Calculated properties

| Formula | Space group | Case | Theory | Electron affinity [eV] |
|---|---|---|---|---|
| Cu₂CdSnSe₂S₂ | Fmm2, orthorhombic | (010) surface plane, S termination above 2 Cu, from the bulk band edges | HSE06 | 5.28 |